* gallium nitride (GaN), Ru interstitial (Ru<sub>i</sub>), net magnetization 1 μB (q = +1), 0 μB (q = 0), metastable geometry for q = +1: r²SCAN (remark: one charge is never the lowest (negative U); the spin is unsure; such values missed their lab check) reorganisation energy λ for q = +1, starting at the q = 0 equilibrium geometry 0.47 eV, Huang–Rhys factor in charge state +1, starting from the geometry of charge state 0 9.4, effective vibrational quantum ħΩ at charge +1 along the generalized coordinate Q between charge states +1 and 0 41 meV, reorganisation energy λ for q = 0, starting at the q = +1 equilibrium geometry 0.48 eV, Huang–Rhys factor in charge state 0, starting from the geometry of charge state +1 9.4, effective vibrational quantum ħΩ at charge 0 along the generalized coordinate Q between charge states +1 and 0 44 meV
* 4H-SiC (space group P63mc), interstitial C, net spin 1 μB at charge +1 and 2 μB at charge 0: HSE (remark: the spin is unsure; such values missed their lab check) reorganisation energy λ for q = +1, starting at the q = 0 equilibrium geometry 0.46 eV, Huang–Rhys factor in charge state +1, starting from the geometry of charge state 0 6.7, effective vibrational quantum ħΩ at charge +1 along the generalized coordinate Q between charge states +1 and 0 63 meV, reorganisation energy λ for q = 0, starting at the q = +1 equilibrium geometry 0.49 eV, Huang–Rhys factor in charge state 0, starting from the geometry of charge state +1 6.8, effective vibrational quantum ħΩ at charge 0 along the generalized coordinate Q between charge states +1 and 0 66 meV
* quartz (silica) (space group P3<sub>2</sub>21, No. 154), Sb substituting for Si (Sb<sub>Si</sub>), net magnetization 1 μB (q = 0), 0 μB (q = -1), metastable geometry for q = 0: r²SCAN (remark: such values missed their lab check) reorganisation energy λ for q = 0, starting at the q = -1 equilibrium geometry 1.30 eV, Huang–Rhys factor in charge state 0, starting from the geometry of charge state -1 49, effective vibrational quantum ħΩ at charge 0 along the generalized coordinate Q between charge states 0 and -1 21 meV, reorganisation energy λ for q = -1, starting at the q = 0 equilibrium geometry 1.48 eV, Huang–Rhys factor in charge state -1, starting from the geometry of charge state 0 46, effective vibrational quantum ħΩ at charge -1 along the generalized coordinate Q between charge states 0 and -1 27 meV
* BN (space group F-43m), O on N's site, net spin 0 μB at charge +1 and 1 μB at charge 0: r²SCAN (remark: one charge is never the lowest (negative U); from an extrapolated curve; such values missed their lab check) reorganisation energy λ for q = 0, starting at the q = +1 equilibrium geometry 0.82 eV, Huang–Rhys factor in charge state 0, starting from the geometry of charge state +1 12
* beta-silicon nitride, H interstitial neighboring C substituting for Si (H<sub>i</sub>–C<sub>Si</sub>), N↑ − N↓ equivalent to 0 μB at q = -1 and 1 μB at q = -2: r²SCAN (remark: it has rearranged away from the named sites; one charge is never the lowest (negative U); from an extrapolated curve; such values missed their lab check) reorganisation energy λ for q = -2, starting at the q = -1 equilibrium geometry 2.13 eV
* germanium (Ge), Co on a lattice site (Co<sub>Ge</sub>), N↑ − N↓ equivalent to 0 μB at q = +1 and 1 μB at q = 0: HSE (remark: may be a broken-symmetry spin state; one charge would lose its carrier to a band; this level is far from its measurements; such values missed their lab check) reorganisation energy λ for q = +1, starting at the q = 0 equilibrium geometry 0.03 eV, Huang–Rhys factor in charge state +1, starting from the geometry of charge state 0 1.7, effective vibrational quantum ħΩ at charge +1 along the generalized coordinate Q between charge states +1 and 0 18 meV, reorganisation energy λ for q = 0, starting at the q = +1 equilibrium geometry 0.03 eV, Huang–Rhys factor in charge state 0, starting from the geometry of charge state +1 1.7, effective vibrational quantum ħΩ at charge 0 along the generalized coordinate Q between charge states +1 and 0 19 meV
* baddeleyite-type hafnium oxide, Au substituting for Hf (Au<sub>Hf</sub>), N↑ − N↓ equivalent to 0 μB at q = -1 and 1 μB at q = -2: DD-r2SCAN (remark: such values missed their lab check) reorganisation energy λ for q = -1, starting at the q = -2 equilibrium geometry 1.38 eV, Huang–Rhys factor in charge state -1, starting from the geometry of charge state -2 30, effective vibrational quantum ħΩ at charge -1 along the generalized coordinate Q between charge states -1 and -2 41 meV, reorganisation energy λ for q = -2, starting at the q = -1 equilibrium geometry 1.44 eV, Huang–Rhys factor in charge state -2, starting from the geometry of charge state -1 35, effective vibrational quantum ħΩ at charge -2 along the generalized coordinate Q between charge states -1 and -2 37 meV
* monoclinic ZrO2 (space group P21/c), Rh on Zr's site, net spin 2 μB at charge +1 and 1 μB at charge 0: HSE (remark: such values missed their lab check) reorganisation energy λ for q = +1, starting at the q = 0 equilibrium geometry 0.77 eV, Huang–Rhys factor in charge state +1, starting from the geometry of charge state 0 18, effective vibrational quantum ħΩ at charge +1 along the generalized coordinate Q between charge states +1 and 0 34 meV, reorganisation energy λ for q = 0, starting at the q = +1 equilibrium geometry 0.89 eV, Huang–Rhys factor in charge state 0, starting from the geometry of charge state +1 21, effective vibrational quantum ħΩ at charge 0 along the generalized coordinate Q between charge states +1 and 0 35 meV
* monoclinic IGZO (InGaZnO<sub>4</sub>) (space group P2/m, No. 10), native Ga interstitial (Ga<sub>i</sub>), ordered cation arrangement, net magnetization 1 μB (q = +2), 0 μB (q = +1), local-minimum rather than ground-state structure for q = +2: DD-r2SCAN (remark: one charge is never the lowest (negative U); the same atoms are lower as another defect; such values missed their lab check) reorganisation energy λ for q = +2, starting at the q = +1 equilibrium geometry 0.97 eV, Huang–Rhys factor in charge state +2, starting from the geometry of charge state +1 19, effective vibrational quantum ħΩ at charge +2 along the generalized coordinate Q between charge states +2 and +1 46 meV, reorganisation energy λ for q = +1, starting at the q = +2 equilibrium geometry 0.76 eV, Huang–Rhys factor in charge state +1, starting from the geometry of charge state +2 15, effective vibrational quantum ħΩ at charge +1 along the generalized coordinate Q between charge states +2 and +1 43 meV
* α-Al2O3 (space group R-3c), interstitial Au, net spin 1 μB at charge 0 and 0 μB at charge -1: HSE (remark: one charge is never the lowest (negative U); such values missed their lab check) reorganisation energy λ for q = 0, starting at the q = -1 equilibrium geometry 1.70 eV, reorganisation energy λ for q = -1, starting at the q = 0 equilibrium geometry 1.46 eV
* β-Ga2O3 (space group C2/m), N on O's site, on the O site with 3 Ga neighbours at a mean 1.87 Å, net spin 1 μB at charge 0 and 0 μB at charge -1, in a metastable form at charge -1: DD-r2SCAN (remark: such values missed their lab check) reorganisation energy λ for q = 0, starting at the q = -1 equilibrium geometry 1.14 eV, Huang–Rhys factor in charge state 0, starting from the geometry of charge state -1 24, effective vibrational quantum ħΩ at charge 0 along the generalized coordinate Q between charge states 0 and -1 42 meV, reorganisation energy λ for q = -1, starting at the q = 0 equilibrium geometry 1.17 eV, Huang–Rhys factor in charge state -1, starting from the geometry of charge state 0 24, effective vibrational quantum ħΩ at charge -1 along the generalized coordinate Q between charge states 0 and -1 44 meV
* orthorhombic disilicon dinitride oxide (Si<sub>2</sub>N<sub>2</sub>O) (space group Cmc2<sub>1</sub>, No. 36), Si vacancy (V<sub>Si</sub>), net magnetization 0 μB (q = -2), 1 μB (q = -3), metastable geometry for q = -3: r²SCAN (remark: a lower electronic state was found; such values missed their lab check) reorganisation energy λ for q = -2, starting at the q = -3 equilibrium geometry 1.75 eV, reorganisation energy λ for q = -3, starting at the q = -2 equilibrium geometry 3.48 eV
* wurtzite AlN (space group P63mc), Ni on Al's site, net spin 2 μB at charge +1 and 3 μB at charge 0: HSE (remark: such values missed their lab check) reorganisation energy λ for q = +1, starting at the q = 0 equilibrium geometry 0.47 eV, Huang–Rhys factor in charge state +1, starting from the geometry of charge state 0 6.7, effective vibrational quantum ħΩ at charge +1 along the generalized coordinate Q between charge states +1 and 0 54 meV, reorganisation energy λ for q = 0, starting at the q = +1 equilibrium geometry 0.53 eV, Huang–Rhys factor in charge state 0, starting from the geometry of charge state +1 7.4, effective vibrational quantum ħΩ at charge 0 along the generalized coordinate Q between charge states +1 and 0 59 meV
* diamond cubic Si (space group Fd-3m), Bi on Si's site next to a vacancy of Si, net spin 2 μB at charge +1 and 1 μB at charge 0: HISS (remark: the spin is unsure; may be a broken-symmetry spin state; such values missed their lab check) reorganisation energy λ for q = +1, starting at the q = 0 equilibrium geometry 0.12 eV, Huang–Rhys factor in charge state +1, starting from the geometry of charge state 0 6.2, effective vibrational quantum ħΩ at charge +1 along the generalized coordinate Q between charge states +1 and 0 19 meV, reorganisation energy λ for q = 0, starting at the q = +1 equilibrium geometry 0.13 eV, Huang–Rhys factor in charge state 0, starting from the geometry of charge state +1 6.6, effective vibrational quantum ħΩ at charge 0 along the generalized coordinate Q between charge states +1 and 0 19 meV
* monoclinic ordered Hf<sub>0.5</sub>Zr<sub>0.5</sub>O<sub>2</sub> (space group Pc, No. 7), Zr vacancy (V<sub>Zr</sub>), N↑ − N↓ equivalent to 1 μB at q = -1 and 0 μB at q = -2: HISS (remark: such values missed their lab check) reorganisation energy λ for q = -1, starting at the q = -2 equilibrium geometry 1.65 eV, Huang–Rhys factor in charge state -1, starting from the geometry of charge state -2 39, effective vibrational quantum ħΩ at charge -1 along the generalized coordinate Q between charge states -1 and -2 39 meV, reorganisation energy λ for q = -2, starting at the q = -1 equilibrium geometry 1.71 eV, Huang–Rhys factor in charge state -2, starting from the geometry of charge state -1 38, effective vibrational quantum ħΩ at charge -2 along the generalized coordinate Q between charge states -1 and -2 41 meV
* zincblende Si<sub>0.5</sub>Ge<sub>0.5</sub> (space group F-43m, No. 216), F interstitial neighboring the Si vacancy (F<sub>i</sub>–V<sub>Si</sub>), alloy with ordered site occupancy, spin-only moment 2 μ_B at charge state -1, 1 μ_B at charge state -2: r²SCAN (remark: the same atoms are lower as another defect; the spin is unsure; one charge would lose its carrier to a band; such values missed their lab check) reorganisation energy λ for q = -1, starting at the q = -2 equilibrium geometry 0.14 eV, Huang–Rhys factor in charge state -1, starting from the geometry of charge state -2 10, effective vibrational quantum ħΩ at charge -1 along the generalized coordinate Q between charge states -1 and -2 14 meV, reorganisation energy λ for q = -2, starting at the q = -1 equilibrium geometry 0.13 eV, Huang–Rhys factor in charge state -2, starting from the geometry of charge state -1 9.6, effective vibrational quantum ħΩ at charge -2 along the generalized coordinate Q between charge states -1 and -2 13 meV
* A-type lanthanum oxide, Zn substituting for La (Zn<sub>La</sub>), N↑ − N↓ equivalent to 1 μB at q = -2 and 0 μB at q = -3: r²SCAN (remark: one charge is never the lowest (negative U); such values missed their lab check) reorganisation energy λ for q = -2, starting at the q = -3 equilibrium geometry 1.44 eV, Huang–Rhys factor in charge state -2, starting from the geometry of charge state -3 51, effective vibrational quantum ħΩ at charge -2 along the generalized coordinate Q between charge states -2 and -3 25 meV, reorganisation energy λ for q = -3, starting at the q = -2 equilibrium geometry 1.09 eV, Huang–Rhys factor in charge state -3, starting from the geometry of charge state -2 47, effective vibrational quantum ħΩ at charge -3 along the generalized coordinate Q between charge states -2 and -3 19 meV
* bixbyite In2O3 (space group Ia-3), P on O's site, net spin 1 μB at charge +4 and 0 μB at charge +3: DD-r2SCAN (remark: it has rearranged away from the named sites; one charge is never the lowest (negative U); such values missed their lab check) reorganisation energy λ for q = +4, starting at the q = +3 equilibrium geometry 1.19 eV, reorganisation energy λ for q = +3, starting at the q = +4 equilibrium geometry 0.87 eV